Calculations on half-Heusler CePtBi with DFT (PBEsol) yield an energy of formation of -0.87 eV per atom.

Calculations on the (1 0 0) face of RuSbAs [P21/c, no. 14] (10.8 Å film) with r2SCAN meta-GGA yield a work function of 4.52 eV.

With SevenNet-l3i5 (machine-learned potential), we obtain for a neutral carbon-on-silicon antisite (C_Si) in Sc2Mn2CSi2 [I4/mmm, no. 139] (35-atom cell, from the pure elements) a defect formation energy of 1.86 eV.

Calculations on a neutral antimony-on-phosphorus antisite (Sb_P) in ordered AlP0.5As0.25Sb0.25 [Amm2, no. 38] (48-atom cell) with HSE06 hybrid DFT yield a calculated widest gap near the Fermi level of 1.106 eV and a calculated gap between filled and empty levels of 1.106 eV.

With DFT (PBEsol), we obtain for Ru substituting for Pt in B20 PtAl [P213] (1 in 16) a density of states within about 0.4 eV of the Fermi level of 0.328 states/eV per atom.

With PET-OMat-S (machine-learned potential), we obtain for ordered Ba0.5Sr0.25Ca0.25 [P4mm, no. 99] an elastic constant C44 of 10.36 GPa and a Poisson's ratio (Hill average) of 0.293.

With HSE06 hybrid DFT, we obtain for the (1 1 0) face of Nb5VW4 [P4/mmm, no. 123] (9.0 Å film) a calculated band gap of 0.00 eV.

With MS0, we obtain for a neutral P vacancy (site 1 of 2) in Ga4P3Sb [I-42m] (32-atom cell) a calculated gap between filled and empty levels of 0.000 eV.

With r²SCAN+D3(BJ)-ATM, we obtain for a cadmium substitutional on scandium (Cd_Sc) (site 2 of 2) in Y2Sc4InN7 [R-3m, no. 166] (1 in 12) (remark: doubtful) a net spin moment of the cell of 0.371 μB and a largest spin moment on one atom of 0.037 μB.

With DFT (PBEsol), we obtain for the (0 1 0) face of Sc6GeS5 [C2/m, no. 12] (16.5 Å film) a surface energy of 1.16 J/m².

With r2SCAN meta-GGA, we obtain for a zinc substitutional on indium (Zn_In) (site 1 of 2) in In2PbBr6 [R3, no. 146] (1 in 8) a lattice constant a of 7.449 Å, a lattice constant c of 18.78 Å, a mean distance from the doped site to its 6 nearest neighbours of 2.641 Å and a change in volume per atom of -2.099 %.

Calculations on the (0001) surface of NpCl3 [P63/m] (6.3 Å film) with HSE06 hybrid DFT yield a net moment of 1.00 μB per atom.

With HISS, we obtain for a gallium substitutional on cobalt (Ga_Co) (next to 12 Co) in Co7Al [Fm-3m, no. 225] (1 in 28) a density of states within about 0.4 eV of the Fermi level of 0.204 states/eV per atom, a spin polarisation near the Fermi level of 14.62 % and a largest spin moment on one atom of 1.846 μB.

With PET-MAD-S 1.6 (machine-learned potential), we obtain for a neutral Ca vacancy (site 2 of 2) in Ca2Au2PSb [P3m1] (24-atom cell, from the pure elements) a defect formation energy of 3.04 eV.

Calculations on the (110) surface of K2ZrF6 [C2/c] (11.3 Å film) with r2SCAN meta-GGA yield a surface energy of 0.35 J/m².

Calculations on Sc2In2S [R-3m] with EV93 yield a density of states within about 0.2 eV of the Fermi level of 0.642 states/eV per atom.

With HSE06 hybrid DFT, we obtain for the (100) surface of Sr2In2O5 [C2/m] (19.2 Å film) an electron affinity of 1.98 eV.

With r2SCAN meta-GGA, we obtain for HfNb2WC4 [Cm, no. 8] a volume of 11.3 Å³ per atom.

With rev-vdW-DF2, we obtain for ordered WSe1.25Te0.75 [P3m1, no. 156] an energy of formation of -0.34 eV per atom.

With r2SCAN meta-GGA, we obtain for a neutral Ga interstitial in BaGaP2O8 [P-3] (36-atom cell, from the pure elements) a defect formation energy of -6.60 eV.

Calculations on the (0001) face of Au3Ag3Ga [P63/m, no. 176] (11.8 Å film) with DFT (PBEsol) yield a mean distance to the nearest neighbour of 2.798 Å, a distance between the film's outermost nuclei of 9.554 Å and a shortest distance between two atoms of 2.783 Å.

With r2SCAN meta-GGA, we obtain for NbAlC [P4/nmm, no. 129] a volume of 13.1 Å³ per atom.

Calculations on the (1 1 0) face of Ta3Nb4 [I4/mmm, no. 139] (7.0 Å film) with DFT (PBEsol) yield a density of states within about 0.2 eV of the Fermi level of 1.269 states/eV per atom.

Calculations on V7Ge [Pm-3, no. 200] with r²SCAN+SOC yield a density of states within about 0.4 eV of the Fermi level of 0.979 states/eV per atom.

Calculations on a sulfur substitutional on arsenic (S_As) in B3As2Sb [I-4m2, no. 119] (1 in 10) with r2SCAN meta-GGA yield a lattice constant a of 3.486 Å, a lattice constant c of 14.81 Å, a mean distance from the doped site to its 4 nearest neighbours of 2.050 Å and a change in volume per atom of -0.991 %.

With HSEsol, we obtain for PtNi3 [I4/mmm, no. 139] a density of states within about 0.2 eV of the Fermi level of 0.418 states/eV per atom, a spin polarisation near the Fermi level of -55.66 % and a largest spin moment on one atom of 1.092 μB.

Calculations on a sheet of LaOAt [P4/nmm] (1 layer) with LAK yield an electron affinity of 2.51 eV.

With DFT (PBEsol), we obtain for the (11-20) surface of CaRhSb2 [R3m] (4.3 Å film) a density of states within about 0.2 eV of the Fermi level of 0.960 states/eV per atom.

With DFT (PBEsol), we obtain for the (1 1 0) face of Mg5AgSn4 [P4/mmm, no. 123] (7.0 Å film) a work function of 4.05 eV.

With HSE06 hybrid DFT, we obtain for a neutral palladium-site vacancy (V_Pd) in Ba2Pd6SiAs [R-3m, no. 166] (30-atom cell, from the pure elements) (remark: doubtful: it includes the strain energy of another functional's geometry) a defect formation energy of 1.14 eV.

Calculations on K4H4Se2Mo5O23 [C2, no. 5] with HSE06 hybrid DFT yield a calculated widest gap near the Fermi level of 4.216 eV and a calculated gap between filled and empty levels of 4.216 eV.

Calculations on the (1 0 1) face of Mg2Au3Bi [P4/mmm, no. 123] (12.7 Å film) with r2SCAN meta-GGA yield a calculated band gap of 0.00 eV.